Calculated properties

| formula | space group | method | atomic volume [Å³/atom] |
|---|---|---|---|
| CsSnBi | P63mc | PBEsol | 42.2 |
| rhombohedral Sr2Bi2NiTe2O12 | R-3 | HSE06 | 12.9 |
| orthorhombic LaRu2B2 | Fddd | PET-OMAD-S (machine-learned potential) | 14.8 |
| rhombohedral Fe3Ni | R-3m | PET-OMat-S (machine-learned potential) | 11.5 |